Calculated properties

A surface O atom (bonded to H and Ga, and to Hf of the adsorbate; 0.3 Å below the adsorbate-free surface's top heavy atom) beside the adsorbed product of the step O-H* + Hf(NMe2)4 → O-Hf(NMe2)3* + HNMe2 on hydroxylated β-Ga2O3(010), with 5.8 terminal OH and 5.8 bridging OH per nm² (coverage 0.73 per nm²) was studied in PBEsol ΔSCF on r2SCAN+rVV10 geometries (remark: its lab check passed, but had no case like this; the product may have lower forms), where its EB(O 1s) (adsorbate-free surface E_vac = 0, calibrated to one experimental line) equals 537.08 eV and its O 1s BE shift from the substrate signal equals 1.31 eV.